Calculated properties

r2SCAN+rVV10 gives the 119Sn Mössbauer parameters of tetragonal potassium hexabromostannate [P4/mnc] an isomer shift against CaSnO3 or SnO2 (Sn) of 1.05 mm/s, a quadrupole splitting (Sn) of -0.16 mm/s, a field gradient Vzz (Sn) of 1.98 ×10²¹ V/m² and a field gradient's asymmetry (Sn) of 0.00.
r2SCAN meta-GGA predicts that orthorhombic SrLaAuO3 [Cmcm] has a field gradient Vzz (Sr) of 5.19 ×10²¹ V/m², a field gradient's asymmetry (Sr) of 0.03, a quadrupole coupling size (Sr) of 38.3 MHz, a highest NQR line (Sr) of 6.38 MHz, a field gradient Vzz (La) of 22.8 ×10²¹ V/m² and a field gradient's asymmetry (La) of 0.70.
r2SCAN meta-GGA gives monoclinic Tb3Si2S8I [C2/c] an energy of formation of -1.63 eV/atom.
r2SCAN+rVV10 gives rhombohedral La2RhSe [R-3m] a resistivity times mean free path along worst axis of 20.6 ×10⁻¹⁶ Ω m².
r2SCAN+rVV10 predicts that Cs6Ho21Te34Cl [C2/m] (remark: 4f levels left out) has an energy above hull of 0.0 meV/atom and a density of 6.39 g/cm³.
r2SCAN meta-GGA predicts that orthorhombic ZrTi2Al3 [Cmmm] has an energy of formation of -0.46 eV/atom.
r2SCAN+rVV10 gives triclinic C10H13O11Pr [P-1] a mean electron mass of 2.60 m_e.
r2SCAN meta-GGA gives Rb4SrCd3F12 [Im-3m] a mean Bader charge (Rb) of 0.91 e, a mean Bader charge (Sr) of 1.68 e, a mean Bader charge (Cd) of 1.49 e and a mean Bader charge (F) of -0.82 e.
r2SCAN+rVV10 predicts that orthorhombic potassium pentaselenide [P212121] has a nearest neighbours (Se–Se) of 2.34 Å and a nearest neighbours (K–Se) of 3.29 Å.
r2SCAN meta-GGA gives orthorhombic Y3MgAgAu2Al2 [Amm2] a states at the Fermi level per eV per atom of its element (Y 4d) of 0.86, a states at the Fermi level per eV per atom of its element (Ag 4d) of 0.042, a states at the Fermi level per eV per atom of its element (Au 5d) of 0.070 and a states at the Fermi level per eV per atom of its element (Al 3p) of 0.47.
r2SCAN meta-GGA predicts that Pt11Ga5 [P2/m] has a states at the Fermi level of 0.39 per eV per atom.
r2SCAN meta-GGA gives EuMgGa3 [I-4m2] an interband ε2 (0.5 eV) of 42, an interband ε2 (0.75 eV) of 45, an interband ε2 (1 eV) of 31, an interband ε2 (1.25 eV) of 27, an interband ε2 (1.5 eV) of 23 and an interband ε2 (2 eV) of 23.